First-principles data

Cu1 Fe1 Pb1 in P4/nmm (on the lattice of CuFeSb) was studied in hybrid DFT (HSE06), where its DOS near E_F (about ±0.2 eV) equals 0.349 states/eV per atom, its spin polarization around the Fermi energy equals -27.24 % and its largest on-site spin moment equals 2.941 Bohr magnetons.
Fe2AlGe in Fmm2 (spins ferromagnetic) was studied in BEEF-vdW (remark: doubtful), where its magnetic moment equals 0.04 Bohr magnetons per atom.
Within DFT-LDA, Al1 In3 N5 Y1 in Imm2 is found to have a harmonic average of the effective mass of holes over crystal directions of 0.617 m_e.
Within EAM (force field), Fe1 Ni1 Pd2 in P4/mmm (+1% biaxial strain in the (001) plane) is found to have an atomic volume of 13.3 Å³ per atom.